Formula, Symmetry, Case, Functional, Remark, Result
MnPO4, "Cmcm, no. 63", "+2% biaxial strain in the (001) plane, other dimensions held", GGA-PBEsol, -, density of states within about 0.4 eV of the Fermi level 0.142 states/eV per atom; spin polarisation near the Fermi level 99.91 %; largest spin moment on one atom 3.634 μB
W5GeSi2, Ima2, "+2.4% biaxial strain in the (100) plane, other dimensions held", GGA-PBEsol, "doubtful: the average over energy may be far from the value at the Fermi level itself, and can even change the other way", density of states within about 0.4 eV of the Fermi level 0.590 states/eV per atom
Mo5B2Si (T2), -, +2.4% biaxial strain in the (001) plane, r²SCAN, -, "density of states within about 0.4 eV of the Fermi level 0.608 states/eV per atom; energy relative to the unstrained cell 21.24 meV/atom; mean in-plane stress, positive in tension 10.56 GPa"
Pb6O, P-31c, "-3% biaxial strain in the (0001) plane, other dimensions held", GGA-PBEsol, -, "density of states within about 0.4 eV of the Fermi level 0.432 states/eV per atom; mean in-plane stress, positive in tension -4.051 GPa"
TiNbVN3, P-6m2, P-6m2 order with 14% unlike pairs, GGA-PBEsol, -, density of states within about 0.4 eV of the Fermi level 0.466 states/eV per atom
silver vanadium sulfide AgVS2, "C2/m, no. 12", -, GGA-PBEsol, -, density of states within about 0.4 eV of the Fermi level 0.451 states/eV per atom
V4GeSi7, "C2, no. 5", -, GGA-PBEsol, -, density of states within about 0.4 eV of the Fermi level 0.503 states/eV per atom
Sb3O7F, "Cmmm, no. 65", -, DFT-LDA, doubtful, density of states within about 0.4 eV of the Fermi level 0.077 states/eV per atom
Ta4S3Se5, "Pm, no. 6", +0.5% biaxial strain in the (001) plane, optB88-vdW, doubtful, density of states within about 0.4 eV of the Fermi level 0.624 states/eV per atom
manganese nickel silicide MnNi2Si, "Pm-3m, no. 221", -, GGA-PBEsol, "not the ground state; doubtful: the average over energy may be far from the value at the Fermi level itself, and can even change the other way", density of states within about 0.4 eV of the Fermi level 0.703 states/eV per atom
RhCo intermetallic, "R-3m, no. 166", -, optB86b-vdW, -, density of states within about 0.4 eV of the Fermi level 1.483 states/eV per atom; largest spin moment on one atom 1.686 μB
BiAsS2, "P3m1, no. 156", on the lattice of BiAsSe2, PBE+D3(BJ), -, density of states within about 0.4 eV of the Fermi level 0.131 states/eV per atom
PbSi5C3Ge3, "P3m1, no. 156", "+2.25% uniaxial strain along [1-100], other dimensions held", GGA-PBEsol, -, "density of states within about 0.4 eV of the Fermi level 0.109 states/eV per atom; energy relative to the unstrained cell 4.301 meV/atom; uniaxial stress, positive in tension 3.661 GPa"
Ta3Nb3C4N2, "Pm, no. 6", +4.5% uniaxial strain along [001], GGA-PBE, -, "density of states within about 0.4 eV of the Fermi level 0.477 states/eV per atom; energy relative to the unstrained cell 19.24 meV/atom; uniaxial stress, positive in tension 11.47 GPa"
titanium molybdenum tin sulfide TiMo2SnS8, "C2/m, no. 12", -0.8% biaxial strain in the (001) plane, r²SCAN, -, "density of states within about 0.4 eV of the Fermi level 0.470 states/eV per atom; energy relative to the unstrained cell 1.221 meV/atom; mean in-plane stress, positive in tension -1.013 GPa"
W6ZnSiSe6, P-6, -, LAK, -, density of states within about 0.4 eV of the Fermi level 0.288 states/eV per atom
WGeSi, "C2/m, no. 12", -, r²SCAN, -, density of states within about 0.4 eV of the Fermi level 0.153 states/eV per atom
hafnium tantalum molybdenum carbide HfTaMoC3, "C2/c, no. 15", -, WC, -, density of states within about 0.4 eV of the Fermi level 0.399 states/eV per atom
silver selenide AgSe, "Fm-3m, no. 225", -, GGA-PBEsol, doubtful, density of states within about 0.4 eV of the Fermi level 0.464 states/eV per atom
molybdenum rhenium sulfide Mo3ReS8, "Pmm2, no. 25", -, LAK, -, density of states within about 0.4 eV of the Fermi level 0.225 states/eV per atom
ScB2N3, "P63/mmc, no. 194", -, rev-vdW-DF2, -, density of states within about 0.4 eV of the Fermi level 0.389 states/eV per atom
InGa5N3Sb3, "Cm, no. 8", -, rSCAN, -, density of states within about 0.4 eV of the Fermi level 0.193 states/eV per atom
VSnSe4, P2/m, -4.5% uniaxial strain along [010], rVV10, -, "density of states within about 0.4 eV of the Fermi level 0.528 states/eV per atom; largest spin moment on one atom 0.886 μB; uniaxial stress, positive in tension -3.629 GPa"
Fe2Co3Pt7Cu2, P4mm, -, PW91, -, density of states within about 0.4 eV of the Fermi level 0.886 states/eV per atom; spin polarisation near the Fermi level -40.51 %; largest spin moment on one atom 2.840 μB